Crystal  Symmetry  System  Method  Remark  Result
Y6MoO12  No. 148  uniaxially strained by +3% along [11-20], zero transverse strain  DFT (PBEsol)  -  lowest optical phonon at the zone centre (negative if imaginary) 91.20 cm⁻¹; mean electronic relative permittivity 4.890; long-wavelength refractive index (mean over directions) 2.211
TaPd2Pt  No. 123  -  MACE-MPA-0 (machine-learned potential)  -  lowest optical phonon at the zone centre (negative if imaginary) 84.92 cm⁻¹
ScZrMn4  No. 216  -  hybrid DFT (HSE06)  doubtful  lowest optical phonon at the zone centre (negative if imaginary) 54.10 cm⁻¹
Tl2CaF4  I4/mmm  -  DFT (PBEsol)  -  lowest optical phonon at the zone centre (negative if imaginary) -47.91 cm⁻¹; mean electronic relative permittivity 3.240; long-wavelength refractive index (mean over directions) 1.800; birefringence (extraordinary less ordinary index) 0.042
NbTa2C2  No. 166  -  DFT (r2SCAN)  -  lowest optical phonon at the zone centre (negative if imaginary) 104.9 cm⁻¹
ZnIn4As4Se  No. 160  -  DFT (PBEsol)  -  lowest optical phonon at the zone centre (negative if imaginary) 30.10 cm⁻¹; mean lattice thermal conductivity at 300 K 8.849 W/(m K); lattice thermal conductivity across the c axis at 300 K 9.077 W/(m K); mean lattice thermal conductivity at 300 K with a single isotope of each element 8.904 W/(m K)
SrMg2Ti2O7  No. 44  -  DFT (PBEsol)  -  lowest optical phonon at the zone centre (negative if imaginary) -129.2 cm⁻¹; mean electronic relative permittivity 5.001; long-wavelength refractive index (mean over directions) 2.236
MgTi2Cu3  No. 123  at the lattice parameters of MgTi2Pd3  hybrid DFT (HSE06)  doubtful  lowest optical phonon at the zone centre (negative if imaginary) 88.73 cm⁻¹
CuCo2Al3  P4/mmm  on the lattice of AgCo2Al3  hybrid DFT (HSE06)  -  lowest optical phonon at the zone centre (negative if imaginary) 77.96 cm⁻¹
NaSrInF6  No. 149  -  optB88-vdW  -  lowest optical phonon at the zone centre (negative if imaginary) 54.98 cm⁻¹
Y4Sb2S3  P-3m1  -  HSE06+D3(BJ)  -  lowest optical phonon at the zone centre (negative if imaginary) 40.97 cm⁻¹
MgHf3N4  Pm-3m  +3.6% shear strain between [001] and [110]  GAM  -  lowest optical phonon at the zone centre (negative if imaginary) 139.0 cm⁻¹